Calculated properties

According to HSE06-D3(BJ)//r2SCAN+rVV10, the etch step (*N)3SiF + HF(g) → (*N)2SiF2 + *NH (HF breaking the Si-N back bond) on Si3N4 (amorphous, surface NH2: 4.3 nm⁻², surface NH: 4.3 nm⁻²) (central Si with r(Si–F) = 1.61 Å and r(Si–N) = 1.74, 1.74, 1.75 Å before reaction, scissile bond 1.75 Å, A_cell = 1.16 nm²) (remark: not checked against measurements; a proton is already shared or passed in the adsorbed state; one patch of a glass that a learned potential made; one site of one small amorphous model; the surface is metastable, as it has a lower form) has an E_ads = E(surface + reactant) − E(surface) − E(reactant) of -0.80 eV.
According to HSE06, Re incorporated on the Hf sublattice (Re_Hf) in HfO2 (hafnium oxide) (Pca2_1, No. 29) (remark: spin-orbit coupling matters here, and is left out; less sure for a partly filled d or f shell; an unsure finite-size correction; the host's gap may be too narrow) has a (5-/3-) transition level above the valence band of 5.21 eV and a (5-/3-) transition level below the conduction band of 0.88 eV.
At the r2SCAN on HSE06 geometries level, a substitutional Ga atom neighboring a monovacancy (Ga_Ge–V_Ge) in diamond-cubic germanium (Fd-3m, No. 227) (at the measured lattice, charge -2, spin 1/2, about Cs symmetry, nucleus: Ga with 3 Ge at 2.43 Å, part of the defect, 3.73 Å from the atom with the most spin) (remark: probably depends on the cell's size; sensitive to the k-mesh) shows a spin-up minus spin-down electron count in the atom's Voronoi cell of 0.001 electrons.
According to PBEsol, sulfur atoms randomly occupying silicon lattice sites in NiSi (nickel monosilicide) (Pnma, No. 62) (c = 6.2/100 per lattice site, or 12% relative to Si sites only) has a DOS at EF of 0.36 states/(eV atom).
According to r2SCAN with half a core hole, an O atom (neighbours Ga at 1.77 Å (which has 3 O), Zn at 1.98 Å (4 O), In at 2.10 Å (5 O); 3.03 Å from the defect) at an O vacancy (charge 0; the missing O was bonded to 1 In and 2 Ga; nearest metals Ga at 1.6 Å, In at 1.9 Å, Ga at 2.4 Å, Zn at 2.8 Å and In at 3.6 Å) in amorphous In-Ga-Zn-O (In:Ga:Zn = 1:2:1) (spectrum broadened by 1 eV, photon energies calibrated using the experimental ZnO peak) (remark: such values missed their lab check; a learned potential made the glass) has a leading-edge position of the O K-edge XAS at σ_abs = 0.25 Mb of 531.56 eV, a center of mass of the O K-edge XAS spectrum between 528 and 548 eV of 539.04 eV, an O K-edge XAS peak position (1st of 3 peaks) of 533.0 eV, an O K-edge NEXAFS peak energy (2nd peak out of 3) of 537.8 eV and an energy position of peak 3 of 3 in the O K-edge absorption spectrum of 546.3 eV.
According to LAK with a full core hole on r2SCAN geometries, an O atom (neighbours Zn at 1.91 Å (which has 4 O), Zn at 1.91 Å (4 O), In at 2.02 Å (5 O)) in amorphous In-Ga-Zn-O (In:Ga:Zn = 2:1:3) (quenched, defect-free, sample ID 5, 1 eV broadening applied, energy calibrant: measured ZnO peak) (remark: such values missed their lab check; a learned potential made the glass) has a leading-edge position of the O K-edge XAS at σ_abs = 0.25 Mb of 531.49 eV, a center of mass of the O K-edge XAS spectrum between 528 and 548 eV of 538.28 eV, an O K-edge XAS peak position (1st of 3 peaks) of 533.9 eV, an O K-edge NEXAFS peak energy (2nd peak out of 3) of 536.1 eV and an energy position of peak 3 of 3 in the O K-edge absorption spectrum of 542.2 eV.
According to r2SCAN+rVV10, a gain peak (mostly the O-H stretch of hydrogen-bonded OH bonded to two Al; the lower in wavenumber of 2 such) in the infrared difference spectrum (after less before, reacting groups only, field normal to the surface, 20 cm-1 line width) of the step O-H* + MoOCl4 → O-MoOCl3* + HCl on hydroxylated α-Al2O3(0001), with 15.3 bridging OH per nm² (1.4 nm² cell) (remark: not checked against measurements; the product may have lower forms) has a ΔIIR gained per cell (equal-height single line) of 78 km/mol.
According to r2SCAN ΔSCF on r2SCAN+rVV10 geometries, a surface Si atom (bonded to O and 2 Si, and to C of the adsorbate; 1.4 Å below the adsorbate-free surface's top heavy atom) beside reacted CH2 (inserted into a surface Si-Si bond) on Si(100)-(2×1) slab with one OH at the same end of every dimer in a row and one H at the opposite end (surface coverage 0.85 nm⁻²) (remark: the surface is metastable, as it has a lower form; other products may be lower) has a BE(Si 2p3/2) relative to E_vac of the surface prior to adsorption (single-line experimental calibration) of 104.72 eV, a Si 2p3/2 binding energy shift relative to the substrate peak of 1.15 eV, a Si 2p3/2 initial-state shift vs. the substrate line of 0.53 eV and a relaxation contribution to the Si 2p3/2 chemical shift with respect to the substrate peak of 0.62 eV.